When Ga₃PAsSb in Imm2 is calculated with DFT-PBEsol, the polycrystalline transverse sound velocity is 2.802 km s⁻¹ and the Debye temperature from elastic constants is 322.9 K. We ran DFT-PBEsol on the Rh-Co compound Rh₄Co in I4/m and found that its polycrystalline transverse sound velocity is 3.586 km s⁻¹ and its Debye temperature from elastic constants is 505.2 K. We ran r2SCAN+rVV10 on InAlS₂ (indium aluminum sulfide) in Cm and found that its polycrystalline transverse sound velocity is 2.263 km s⁻¹ and its Debye temperature from elastic constants is 259.2 K. We ran DFT-PBEsol on La4Se3O in Pm-3m and found that its polycrystalline transverse sound velocity is 2.523 km s⁻¹ and its Debye temperature from elastic constants is 285.8 K. When Sc3AlB8 in P6/mmm is calculated with DFT-PBEsol, the polycrystalline transverse sound velocity is 7.155 km s⁻¹ and the Debye temperature from elastic constants is 1107 K. We ran SevenNet-0 (machine-learned potential) on Ag₂In₂SeSTe₂ in C2 and found that its polycrystalline transverse sound velocity is 1.297 km s⁻¹ and its Debye temperature from elastic constants is 138.8 K. When Mg₂Sc₂N₂SO in I4/mmm is calculated with PBEsol+D3(BJ)-ATM, the polycrystalline transverse sound velocity is 5.541 km s⁻¹ and the Debye temperature from elastic constants is 798.1 K. We ran DFT-PBEsol on MgHgS2 in Pmn21 and found that its polycrystalline transverse sound velocity is 1.827 km s⁻¹ and its Debye temperature from elastic constants is 218.7 K. We ran DFT-PBEsol on ruthenium aluminide (RuAl) in P4/mmm and found that its polycrystalline transverse sound velocity is 3.790 km s⁻¹ and its Debye temperature from elastic constants is 532.0 K. We ran PET-OMat-S (machine-learned potential) on Be₄SeO₃ in P-43m and found that its polycrystalline transverse sound velocity is 4.551 km s⁻¹ and its Debye temperature from elastic constants is 715.7 K. We ran SevenNet-0 (machine-learned potential) on Be₃CdSe₂Te₂ in C2 and found that its polycrystalline transverse sound velocity is 2.000 km s⁻¹ and its Debye temperature from elastic constants is 236.0 K. When HgBiOS in C2 is calculated with DFT-PBEsol, the polycrystalline transverse sound velocity is 1.478 km s⁻¹ and the Debye temperature from elastic constants is 178.2 K.